Computed values

[DD-r2SCANH] AgCNTe (Pnnm): calculated energy band gap = 3.29 eV